DFT results

Task: estimate the r2SCAN+SOC result for the (110) surface of MgYPt2 (space group Fm-3m) (9.4 Å film).
Answer: surface energy γ 1.09 J m-2

Q: What does rev-vdW-DF2 give for the (100) surface of Pt2Pd2Sn (space group C2/m) (9.4 Å film) (remark: doubtful: it includes the strain energy of another functional's geometry)?
A: The surface energy γ is 1.48 J m-2.

Task: estimate the PBEsol result for a NbPdSi(10-10) slab (space group P-62m) (14.8 Å thick).
Answer: surface energy γ 2.29 J m-2

Q: What does PBEsol give for a Rh2Sn4Zn(10-11) slab (space group R-3m) (11.1 Å thick)?
A: The surface energy γ is 0.93 J m-2.